Simulation summary

compound, system, functional, remark, E_ads of the molecule (negative = bound) [eV]
a-SiO2 slab with 4.1 surface OH per nm², "trimethylgallium adsorbed, surface cell area 1.45 nm²", optB88-vdW//r2SCAN+rVV10, not checked against measurements; one patch of a glass that a learned potential made; the slab has a lower form, -0.76